DFT results

At the B3LYP-D4/C-PCM with 12 explicit outer waters level, aqueous [Zn(CH5N)(H2O)5]²⁺ (octahedral, singlet, ligand bound by 1 amine N; ligand, in any protonation state: methylamine) shows a mean bond length from Zn to the ligand's amine N of 2.116 Å, a mean bond length from Zn to water of 2.172 Å, a number of hydrogen bonds donated to the outer waters of 10 and a number of hydrogen bonds accepted from the outer waters of 4.